DFT results

formula  case  method  total energy per atom referenced to zero strain [meV per atom]  average in-plane stress σ_2D (+ tensile, − compressive) [N/m]
Cd1 I2  2D sheet, +1% in-plane biaxial strain  GGA-PBEsol  1.005  0.352